First-principles data

Task: estimate the HSE06@PBE result for BaSrZr2O6 (P4/mmm) ((001) in-plane biaxial strain of -1%).
Answer: theoretical E_gap 5.12 eV

Task: estimate the PBE result for BaAl2SnO6 (R32) (at 6 GPa).
Answer: relative volume change -3.880 %

Task: estimate the HSE06@PBE result for AlB3N4 (Pmm2) (pressure: 1 GPa).
Answer: theoretical E_gap 3.78 eV

Q: What does PBE give for Pb2RuSnO6 (P4/mmm)?
A: The density of states N(E) averaged over approximately E_F ± 0.2 eV is 0.344 states/eV per atom, the spin polarisation near the Fermi level is -7.46 % and the highest spin moment of any atom is 1.053 μ_B.

Q: What does PBE give for Y2Mn11Co6C3 (R-3m)?
A: The highest spin moment of any atom is 2.320 μ_B.

Task: estimate the PET-OMat-S (machine-learned potential) result for Ag2CoMnO4 (I-4m2) (remark: without LO-TO splitting).
Answer: ω_max(Γ) 437 cm-1

Q: What does PBE+D3(BJ) give for InB7N6P2 (Cm)?
A: The E_form is -0.33 eV atom⁻¹.

Task: estimate the r2SCAN result for InSc3O6 (Pm) (pressure: 4 GPa).
Answer: cell volume per atom 12.3 Å3/atom